Task: estimate the RPBE on rescaled r²SCAN geometries result for F trapped at a vacancy of N in Ta2N [P-31m] (the lowest of the inequivalent N sites) (remark: not checked against measurements; includes the vacancy's move to another kind of site).
Answer: log10 of the vacancies per host atom needed to trap half of the F (100 °C) -11.8, log10 of the vacancies per host atom needed to trap half of the F (400 °C) -6.8 and log10 of the vacancies per host atom needed to trap half of the F (800 °C) -4.5